Simulation summary

r2SCAN+rVV10//rev-vdW-DF2 gives the reaction Co(iPr-amd)2* → Co(CH3CH(CH2)NC(CH3)NCH(CH3)CH3)(iPr-amd)* + H* on Co/Si-terminated CoSi(100) precovered with 10.2 H per nm² (1.56 nm² cell, iPr-amd: N,N'-diisopropylacetamidinate) (remark: the same calculation in rev-vdW-DF2 missed its lab check on clean surfaces' barriers; the energy of spin polarization is rev-vdW-DF2's; the slab's lower magnetic state isn't used; may be bound too weakly, as this method favours another spin) an energy of the transition state relative to the gas-phase reactant of -1.10 eV.
transition-state theory with Eckart tunneling on PBE0-D3(BJ)//ωB97X-D3(BJ) gives the gas-phase reaction Ru(cyclo[CHCHCHCHN])(EtCp) + Si(OH)3(Si(OH)3) → Ru(cyclo[CHCHCHCHN])(Si(OH)3) + Si(OH)3(cyclo[C(CH2CH3)CHCHCHCH]) (second reactant: a molecular model of an oxygen vacancy, which is an Si-Si bond; surface modeled: silica) (remark: not checked against measurements; in ωB97M-V at 300 °C it's limited by the products' separation, so only an upper bound; the new group bends back onto the metal, which a surface may not allow) a log10 of the rate constant in cm³ molecule⁻¹ s⁻¹ (100 °C, high-pressure limit) of -49.5, a log10 of the rate constant in cm³ molecule⁻¹ s⁻¹ (200 °C, high-pressure limit) of -40.8, a log10 of the rate constant in cm³ molecule⁻¹ s⁻¹ (300 °C, high-pressure limit) of -35.2 and a log10 of the rate constant in cm³ molecule⁻¹ s⁻¹ (400 °C, high-pressure limit) of -31.2.
ωB97M-V/SMD//B3LYP-D4 predicts that the aqueous AlCl₂(H₂O)-SbH₂ + OH⁻ reaction (Al–Sb cleavage, AlSb cluster model) (3 more waters included explicitly, 1 mol dm⁻³ etchant, proceeds by hydrolysis) (remark: this method missed its lab check; the metal has fewer neighbors than in many solids, so may react far more easily than its film; the metal may hold too few waters; ωB97M-V's barriers on metals are below measured ones) has a gas-phase electronic part of the Gibbs energy barrier at 25 °C of 73.0 kJ/mol, a continuum solvation part of the Gibbs energy barrier at 25 °C of -47.6 kJ/mol, a zero-point part of the Gibbs energy barrier at 25 °C of -3.1 kJ/mol, a thermal enthalpy part of the Gibbs energy barrier at 25 °C of -1.5 kJ/mol and an entropic (-TΔS) part of the Gibbs energy barrier at 25 °C of 0.6 kJ/mol.
r2SCAN with HSE06 band edges gives a zinc interstitial defect in normal spinel magnesium aluminium oxide (remark: a lower state may be missing; a further charge may be stable) a highest stable charge of 2 e.
RPBE//rev-vdW-DF2 predicts that the reaction Ru(chd)* → Ru(cyclo[CH2CHCHCHCHCH])* + H* on Ru(10-15) precovered with 13.3 O per nm² (1.35 nm² cell, chd: 1,3-cyclohexadiene) (remark: the layer rearranges into a higher form than its reference, and a lower one may exist; the barrier may be too high, as the path starts above the reactants' lowest state; the search may have missed a lower arrangement of the layer; the barrier may be too low, as DFT didn't follow the whole path; the top lies below the separated reactants or products) has an activation barrier from the adsorbed reactant of 0.90 eV and a reverse activation barrier from the separately adsorbed products of -0.07 eV.
hybrid DFT (HSE06) predicts that a defect pair of antisite carbon on the silicon sublattice and antisite carbon on the silicon sublattice in 4H-carborundum (space group #186) (4H polytype, charge +1, spin 1/2, on the quasi-cubic site of Si and the quasi-cubic site of Si, about C1 symmetry, nucleus: Si with 4 C at 1.86 to 1.91 Å, 1.91 Å from the atom with the most spin) (remark: the isotropic part lacks core polarization) has a principal ²⁹Si hyperfine value (smallest in size) of 29.1 MHz, a principal ²⁹Si hyperfine value (middle in size) of 31.5 MHz and a principal ²⁹Si hyperfine value (largest in size) of 35.1 MHz.
ωB97M-V//ωB97X-D3(BJ) gives the unimolecular decomposition Mn(CF₃)(CO)₄⁻ → CF₃ + Mn(CO)₄⁻ in vacuum (remark: not checked against measurements; far from the other functionals; the double hybrid and the other functionals disagree) a dissociation energy at 0 K of 3.34 eV.
HSE06 on r2SCAN geometries gives an O atom (bonded to 2 In and 1 Ga; 2.74 Å from the defect) at interstitial H (charge +1; as a hydroxyl; nearest metals Ga at 2.4 Å, Ga at 2.5 Å, Ga at 2.7 Å, Ga at 2.7 Å and In at 3.5 Å) in a-InGaO (In:Ga = 1:5) (remark: such values missed their lab check; a learned potential made the glass; includes a lasting rearrangement of the glass) a quadrupole coupling C_Q of ¹⁷O of 5.65 MHz.
optB86b-vdW on r2SCAN geometries predicts that zirconium-site yttrium in zirconium boride (ZrB<sub>2</sub>) (space group #191) (rich limits from the elemental reference phases or the onset of spontaneous vacancy formation, neglecting secondary compound phases) (remark: not checked against measurements; may not be converged with the cell's size) has a solution energy (Zr-rich, Y from bulk Y) of 1.10 eV and a solution energy (B-rich, Y from bulk Y) of -2.05 eV.
DFT-PBEsol gives boron segregated at the Ru(0001)∥TiN(001) coincidence interface (one impurity atom per 1.01 nm², near-coincidence match of 16:11 surface cells, in-plane rotation 4.3°, misfit accommodated by straining TiN 3.1% and -0.2%) (remark: not checked against measurements; an idealized interface, with no sites tried inside the TiN) a segregation energy from an interstitial site in bulk Ru (negative if bound) (most stable site) of -1.59 eV.
DFT (LDA) predicts that polar orthorhombic (Pca21) ZrO<sub>2</sub> with Nd on 6.25% of the cation sites and compensating vacancies on 1.56% of the O sites (ε = 0% (biaxial), (111) film, Zr<sub>30</sub>Nd<sub>2</sub>O<sub>63</sub> SQS supercell, uniform P reversal, oxygen moving across the cation planes via a Pbcm structure) (remark: the same calculation in r2SCAN+rVV10 missed its lab check; real films switch at far lower fields) has an intrinsic coercive field from the path's steepest slope (forward) of 16.1 MV/cm and an intrinsic coercive field from the path's steepest slope (backward) of 15.1 MV/cm.
DFT (r2SCAN) gives solute Sb atoms in tantalum(III) nitride (TaN) (space group #187) (rich limits from the elemental reference phases or the onset of spontaneous vacancy formation, neglecting secondary compound phases) (remark: this method missed its lab check; this route is in doubt) an equilibrium activation energy of diffusion by N vacancies, from its most stable site (Ta-rich) of 9.30 eV and an equilibrium activation energy of diffusion by N vacancies, from its most stable site (N-rich) of 17.26 eV.
DFT (r2SCAN) gives a-In-Si-O (In:Si = 14:1) containing an H_i defect (H sitting 1.76 Å from the In it is bonded to, first O neighbour of H at 2.35 Å, defect in the -1 charge state) (remark: a learned potential made the glass; this method's wavenumbers just missed their lab check) a highest harmonic wavenumber of H of 1654 cm-1 and a Bader charge of H of -0.38 e.
LAK on r2SCAN geometries gives an O atom (bonded to 4 In; 3.70 Å from the defect) at interstitial H (charge -1; as a hydroxyl; nearest metals In at 2.5 Å, In at 2.7 Å, In at 2.8 Å, In at 3.2 Å and In at 3.3 Å) in amorphous In-Ga-Zn-O (In:Ga:Zn = 4:1:1) (remark: such values missed their lab check; a learned potential made the glass; metals trap two of the electrons, and in HSE06 such forms are almost never as stable as charge +1; includes a lasting rearrangement of the glass) a quadrupole coupling C_Q of ¹⁷O of 1.51 MHz.
r2SCAN+rVV10//rev-vdW-DF2 gives the reaction HCOOH* → HCOO* + H* on Ir(111) precovered with 3.1 acac per nm² (1.61 nm² cell, acac: acetylacetonate) (remark: the same calculation in rev-vdW-DF2 missed its lab check on clean surfaces' barriers; the layer has a lower arrangement that the search missed; counts from the reactant's rearranged layer; the top may be too high, as its layer is in a higher form than the reactant's; the search may have missed a lower arrangement of the layer; any barrier to entering the layer is left out) an energy of the transition state relative to the gas-phase reactant of -0.15 eV.
PBEsol on HSE06 geometries predicts that Li on Al's site next to Zn on Al's site in wurtzite AlN (space group P63mc) (charge -1, spin 1, about Cs symmetry, nucleus: N with 3 Al at 1.83 to 1.85 Å and 1 Li at 1.93 Å, 3.41 Å from the atom with the most spin, mean of 2 alike) has an isotropic ¹⁴N hyperfine coupling a of 1.81 MHz, an axial ¹⁴N hyperfine coupling b (A∥ = a + 2b) of 1.83 MHz, a quadrupole coupling eQVzz/h of ¹⁴N of -0.46 MHz and a net spin on the atom (in its Voronoi cell) of 0.094 electrons.
r2SCAN-D4/SMD//B3LYP-D4 with no outer waters gives the aqueous conversion of [Sn(NO3)2(H2O)2] (roughly pentagonal pyramidal, singlet, ligand bound by 4 O) to [Sn(NO3)2(H2O)3] (square pyramidal, singlet, ligand bound by 2 O) (balanced by liquid water; ligand, in any protonation state: nitrate) (remark: not checked against measurements) a standard Gibbs energy change at 25 °C of 8.8 kJ/mol.
LAK on r2SCAN geometries predicts that an H atom (neighbours In at 1.78 Å (which has 4 O), In at 2.02 Å (5 O); nearest O at 2.70 and 2.85 Å) at an O vacancy holding one H (charge +1; as H on metal; the missing O was bonded to 3 In; nearest metals In at 2.0 Å, In at 2.3 Å, In at 3.4 Å, In at 3.6 Å and In at 3.8 Å) in a-InZnO (In:Zn = 2:1) (remark: such values missed their lab check, which had only other elements; a learned potential made the glass) has a quadrupole coupling C_Q of ²H of 0.059 MHz and a field-gradient asymmetry η of 0.33.
rev-vdW-DF2 gives CH<sub>3</sub>CHCHC(CH<sub>3</sub>)O on θ-CuAl<sub>2</sub>(101), Al/Cu termination a shortest bond from adsorbate C to surface Al of 2.06 Å, a shortest bond from adsorbate C to surface Cu of 2.17 Å, a shortest bond from adsorbate O to surface Al of 1.78 Å, a longest C-C bond length within the adsorbate of 1.53 Å and a C-O bond length within the adsorbate of 1.35 Å.
r2SCAN+rVV10 predicts that the etch step (*Ge)(*Si)Ge(OH)2 + H2O(g) → (*Ge)Ge(OH)3 + *SiH (H2O breaking the Ge-Si back bond; once the site has reacted with 1 H2O) on H/Si<sub>0.5</sub>Ge<sub>0.5</sub>(100)-(2×1) at a coverage of one H on each dimer atom (at the Ge whose 2.40 Å bond ruptures, initially bound to O at 1.79 and 1.80 Å, Si at 2.40 Å and Ge at 2.44 Å, lateral cell area 1.22 nm²) (remark: not checked against measurements; one random arrangement of the alloy) has an adsorption energy before reaction (negative if bound) of -0.52 eV and a reaction energy (from the separated reactants to the product) of -0.02 eV.
rev-vdW-DF2 predicts that the reaction HI* → H* + I* on Mo/Si-terminated tetragonal MoSi<sub>2</sub>(110) (remark: this method missed its lab check) has an activation barrier from the adsorbed reactant of 0.12 eV and an energy of the transition state relative to the gas-phase reactant of -0.69 eV.
optB86b-vdW gives ML PtSe<sub>2</sub> atop polar ML CuBiP<sub>2</sub>Se<sub>6</sub> (√3×√3 overlayer rotated by 30° on a 1×1 polar layer strained to match it, the polar layer's out-of-plane polarization pointing into PtSe<sub>2</sub>, which sits on the side holding the Cu) (remark: not checked against measurements) a conduction band edge of PtSe2 relative to the vacuum below the polar layer of -4.627 eV.
r2SCAN+rVV10 predicts that Sr and Hf co-doped wurtzite GaN (8.33% and 8.33% of cation sites, respectively) (unstressed, one Ga<sub>40</sub>Sr<sub>4</sub>Hf<sub>4</sub>N<sub>48</sub> SQS, uniform polarity inversion across the flat-layer hexagonal state) (remark: not checked against measurements) has a switching barrier of 384.1 meV per formula unit, an energy of the reversed state relative to the start, with the dopants left in place of 20.5 meV per formula unit and a spontaneous polarization (half the charge switched along c) of 123.3 μC/cm².
G0W0@ωB97X-D3(BJ)//ωB97X-D3(BJ) predicts that gaseous TiF3(NMe2) (name: (dimethylamido)trifluorotitanium) (remark: not checked against measurements) has a binding energy of occupied level 13 (counted from the highest, with levels of like energy grouped) of 16.7 eV, a binding energy of occupied level 14 (counted from the highest, with levels of like energy grouped) of 20.8 eV, a binding energy of occupied level 15 (counted from the highest, with levels of like energy grouped) of 23.8 eV, a binding energy of occupied level 16 (counted from the highest, with levels of like energy grouped) of 28.2 eV and a binding energy of occupied level 17 (counted from the highest, with levels of like energy grouped) of 35.5 eV.